- tetragonal UCs2O4 (space group No. 139): DFT-PBE volumetric mass density 6.26 g/cm³, E_compound − E_competing phases -97 meV atom⁻¹, cohesive energy (E_coh) 5.51 eV atom⁻¹ [measured: density = 6.57 g/cm³ (ceramic, 298 K, theoretical density from X-ray lattice parameters, hot-pressed sample, powder XRD)]
- trigonal Th2AsN2 (space group No. 164): r²SCAN+rVV10 volumetric mass density 9.16 g/cm³, E_compound − E_competing phases 46 meV atom⁻¹, cohesive energy (E_coh) 6.83 eV atom⁻¹, total DOS at the Fermi energy 0.54 per eV per atom